At the r2SCAN level, Si substituting for Sc at the Σ3 (112)[1-10] symmetric tilt grain boundary in L12 Al3Sc (substituting on the most compressed Sc site, one solute atom per 1.64 nm²) (remark: not checked against measurements) shows an E_seg relative to a substitutional site in bulk Al₃Sc (negative if bound) of -0.71 eV.